Simulation summary

We ran DFT-HSE06 on Mg-doped wurtzite ZnO with Mg on 25% of cation sites, filling adjacent (0001) planes one after another (stress-free, Zn36Mg12O48 cell) (remark: not checked against measurements) and found that its square of the thickness-mode electromechanical coupling factor kt is 10.3 %.
We ran rev-vdW-DF2 on ZnMe2 adsorbed on bare C54-TiSi2(001) (coverage 0.64 per nm², intact) (remark: the thin slab distorts; the surface is metastable, as it has a lower form) and found that its shortest Zn-Ti bond length between adsorbate and surface is 2.80 angstrom.
When the removal of one surface atom as InCl3(g) on OH-covered am-InGaZnO4 in a rearranged geometry, with 5.2 × 10¹⁴ OH/cm² replaced by Cl (1.16 nm² cell) is calculated with RPBE//r²SCAN+rVV10 (remark: not checked against measurements; a rebuilt layer, which a real surface needn't reach; an upper bound; one patch of a glass that a learned potential made), the E_rem, lowest value among the sites found, any ligands sourced from the surface is 3.47 eV.
When ZrO2:(Sc,Cl) in the polar Pca2₁ phase, 3.12% cation-site Sc and 1.56% anion-site Cl (stress-free, one quasi-random Zr31ScO63Cl cell, single domain, axis 1 the long one and 3 along the polarization as counted from fluorite) is calculated with DFT-PBEsol (remark: not checked against measurements), the piezoelectric coefficient e33 is -1.64 C m⁻², the piezoelectric coefficient e31 is -1.67 C m⁻², the piezoelectric coefficient e32 is -1.86 C m⁻², the piezoelectric coefficient e15 is -0.30 C m⁻² and the piezoelectric coefficient e24 is 0.75 C m⁻².
When chemical (antisite) disorder in Mo3Si (Pm-3n) (long-range order parameter 0.89, where 1 is ordered and 0 random) is calculated with DFT-PBEsol, the density ρ is 9.14 g/cm³ and the (V − V_perfect)/V_perfect at equal number of lattice sites (uncertainty ≥ 0.5 pp) is 0.6 %.
We ran rev-vdW-DF2 on SiBrCl* → SiCl* + Br* on Si-terminated HfSi(210) (b < c < a) (remark: not checked against measurements) and found that its ΔEr (each adsorbed species calculated separately) is -0.22 eV.
When the gas-phase ion-pair formation e⁻ + TeO(OH) → Te(OH)⁺ + O⁻ + e⁻ is calculated with ωB97M-V//ωB97X-D3(BJ) (remark: not checked against measurements), the thermodynamic energy threshold E_thr at 0 K is 10.84 eV.
When the reaction iPr-amd* + HI* → HiPr-amd* + I* on Cu(111) (HiPr-amd: N,N'-diisopropylacetamidine, iPr-amd: N,N'-diisopropylacetamidinate) is calculated with harmonic transition-state theory on rev-vdW-DF2 (remark: this method missed its lab check on barriers; probably too high; no saddle, as the path falls straight to the products), the log10 of the forward rate constant in s⁻¹ at 200 °C, per site at unit coverages is 12.7, the log10 of the forward rate constant in s⁻¹ at 300 °C, per site at unit coverages is 12.8, the log10 of the forward rate constant in s⁻¹ at 400 °C, per site at unit coverages is 12.8 and the log₁₀(k_−1/s⁻¹), reverse step, per site with θ = 1 for each reacting adsorbate, T = 300 °C is -0.8.
When bis(ethylcyclopentadienyl)ruthenium adsorbed on a full inhibitor layer of isopropanol (bound by iPrOH → C3H7O* + ½ H2; 5.0 per nm²), less one molecule per cell, on bare TiN(100) (1.78 nm² cell, gas at 10 Pa) is calculated with transition-state theory on optB88-vdW//r²SCAN+rVV10 (remark: not checked against measurements; with estimated vibrations), the log10 θ_mol,eq (fractional, non-reactive) at 250 °C is -5.8.
We ran scalar-relativistic CCSD(T) on an isolated pair of neutral Ne and Rb atoms (lowest electronic state found, classical scattering by the repulsive part of the potential, by centre-of-mass energy) (remark: not checked against measurements) and found that its cross section for momentum transfer at an energy of 100 eV is 3.13 Å², its cross section for momentum transfer at an energy of 300 eV is 1.78 Å², its cross section for momentum transfer at an energy of 1000 eV is 0.871 Å² and its cross section for momentum transfer at an energy of 3000 eV is 0.390 Å².
We ran rev-vdW-DF2 on Si(CH3)(OC(CF3)(CHC(CF3)(O)))* → SiOC(CF3)(CHC(CF3)(O))* + CH3* on Ru(0001) and found that its d(C–Si) at the transition state for the bond being cleaved is 2.58 angstrom, its absolute value of the transition-state imaginary frequency, frozen slab is 207 cm⁻¹, its net adsorbate charge at the transition state from Bader analysis is -0.49 e and its zero-point energy contribution to the forward activation barrier is -0.04 eV.
We ran r²SCAN+rVV10 on Ag_2 cluster on the clean NiAl(110) surface (lowest form found, unreacted with the surface) (remark: this method missed its lab check) and found that its island binding energy per atom with respect to well-separated adatoms (> 0 if bound) is 0.04 eV, its E_(N−1) + E1 − EN (adsorbed clusters and isolated adatom) is 0.09 eV, its energy per atom above the bulk-metal reference is 0.28 eV and its mean adsorption energy per atom relative to free atoms (positive = exothermic) is 2.89 eV.